Compound & Symmetry & System & Functional & Result \\
\hline
ZrTiZn2Si4 & P4mm & - & r2SCAN & calculated energy band gap 0.0 eV \\
BaPdO$_3$ (barium palladium oxide) & P6$_3$22 & - & HSE06 & mass per unit volume 5.734 g cm⁻³; avg. NN distance r$_{NN}$ 2.139 Å; unit-cell parameter a 6.015 Å; cell length c 5.393 Å; average distance from the Ba site to its 6 nearest neighbors 2.675 Å \\
NaKPdH2 & I4mm & - & PET-OMAD-S (machine-learned potential) & ΔH$_f$ -0.2 eV atom⁻¹ \\
InHgAsSe & R3m & - & PET-OMAD-S (machine-learned potential) & atomic volume 29 Å³/atom \\
TiAgAl3 & P3m1 & - & PET-MAD-S 1.6 (machine-learned potential) & lowest optical phonon frequency at Γ (imaginary shown as negative) 136.6 cm⁻¹ \\
TiNbSi4 & P-1 & - & r2SCAN & atomic volume 15 Å³/atom \\
GaScIn$_2$N$_4$ (gallium scandium indium nitride) & Cm & -1% biaxial strain in the (100) plane & MACE-MPA-0 (machine-learned potential) & total energy per atom referenced to zero strain 2.841 meV atom⁻¹; average in-plane stress (tensile positive) -3.917 GPa \\
HT-CoLiO2 & - & +1.2% [1-100] uniaxial strain & r2SCAN+rVV10 & calculated smallest direct gap 1.935 eV \\